First-principles data

## AsBr₆Cs₂Li (No. 225)
r²SCAN+rVV10 results
formation energy: -1.40 eV per atom